Calculated properties

strontium magnesium gallium nitride SrMg2Ga2N4 (space group #8), electrons by HSE06+SOC -> Seebeck coefficient α for a doping density of 1e+18/cm³ at 900 K -450 uV/K, Seebeck coefficient α for a doping density of 1e+19/cm³ at 900 K -256 uV/K, Seebeck coefficient α for a doping density of 1e+20/cm³ at 900 K -98 uV/K
sodium samarium bromide Na3SmBr6 (space group #148), holes by r2SCAN+SOC -> Seebeck coefficient α for a doping density of 1e+18/cm³ at 900 K 786 uV/K, Seebeck coefficient α for a doping density of 1e+19/cm³ at 900 K 588 uV/K, Seebeck coefficient α for a doping density of 1e+20/cm³ at 900 K 390 uV/K, Seebeck coefficient α for a doping density of 1e+21/cm³ at 900 K 194 uV/K
SrO2 (strontium dioxide) (space group #15), holes by r2SCAN+SOC -> Seebeck coefficient α for a doping density of 1e+18/cm³ at 900 K 901 uV/K, Seebeck coefficient α for a doping density of 1e+19/cm³ at 900 K 703 uV/K, Seebeck coefficient α for a doping density of 1e+20/cm³ at 900 K 504 uV/K, Seebeck coefficient α for a doping density of 1e+21/cm³ at 900 K 306 uV/K
AgBiW2O8 (space group C2/m), electrons by HSE06+SOC -> Seebeck coefficient α for a doping density of 1e+18/cm³ at 900 K -693 uV/K, Seebeck coefficient α for a doping density of 1e+19/cm³ at 900 K -495 uV/K, Seebeck coefficient α for a doping density of 1e+20/cm³ at 900 K -298 uV/K, Seebeck coefficient α for a doping density of 1e+21/cm³ at 900 K -108 uV/K
eta-Ta2N3 (space group Pnma), holes by HSE06+SOC -> Seebeck coefficient α for a doping density of 1e+18/cm³ at 900 K 16 uV/K, Seebeck coefficient α for a doping density of 1e+19/cm³ at 900 K 16 uV/K, Seebeck coefficient α for a doping density of 1e+20/cm³ at 900 K 16 uV/K, Seebeck coefficient α for a doping density of 1e+21/cm³ at 900 K 13 uV/K
WH (space group P63/mmc), electrons by r2SCAN+SOC (remark: The undoped crystal's own electrons and holes change the coefficient by 10 μV/K or more up to 10²¹ per cm³ at 300 K, up to 10²¹ at 600 K and up to 10²¹ at 900 K, and the second set's often at heavier doping and lower temperature too. Those values, of which some even have their sign reversed, hang on the overlap, and on giving electrons and holes the same relaxation time. r2SCAN can close a real gap) -> Seebeck coefficient α for a doping density of 1e+18/cm³ at 900 K 3 uV/K, Seebeck coefficient α for a doping density of 1e+19/cm³ at 900 K 3 uV/K, Seebeck coefficient α for a doping density of 1e+20/cm³ at 900 K 2 uV/K, Seebeck coefficient α for a doping density of 1e+21/cm³ at 900 K 0 uV/K
Cs2S3 (dicesium trisulfide) (space group #36), holes by r2SCAN+SOC (remark: The undoped crystal's own electrons and holes change the coefficient by 10 μV/K or more up to 10¹⁸ per cm³ at 900 K, and the second set's often at heavier doping and lower temperature too. Those values hang on the gap, and on giving electrons and holes the same relaxation time. r2SCAN usually makes a gap too narrow. HSE06 gives these bands a gap of 2.41 eV; The holes are so heavy that they may hop rather than move in bands, which the calculation assumes) -> Seebeck coefficient α for a doping density of 1e+18/cm³ at 900 K 776 uV/K, Seebeck coefficient α for a doping density of 1e+19/cm³ at 900 K 588 uV/K, Seebeck coefficient α for a doping density of 1e+20/cm³ at 900 K 389 uV/K, Seebeck coefficient α for a doping density of 1e+21/cm³ at 900 K 186 uV/K
MgSO4·H2O (space group #15), holes by r2SCAN+SOC (remark: The holes are so heavy that they may hop rather than move in bands, which the calculation assumes) -> Seebeck coefficient α for a doping density of 1e+18/cm³ at 900 K 866 uV/K, Seebeck coefficient α for a doping density of 1e+19/cm³ at 900 K 667 uV/K, Seebeck coefficient α for a doping density of 1e+20/cm³ at 900 K 469 uV/K, Seebeck coefficient α for a doping density of 1e+21/cm³ at 900 K 273 uV/K